When α-B (R-3m) (-1.6% biaxial strain in the (10-10) plane) is calculated with HSE06 hybrid DFT, the calculated smallest direct gap is 2.358 eV. When B (amorphous) is measured, the smallest direct gap is 1.38 eV (film, from spectral dependence of imaginary permittivity, optical constants). When rhombohedral Cd$_2$STe (R3m, No. 160) (uniaxial [1-100] strain of +2%) is calculated with PET-MAD-S 1.6+D3(BJ) (machine-learned potential), the volume is 29.6 Å³ per atom.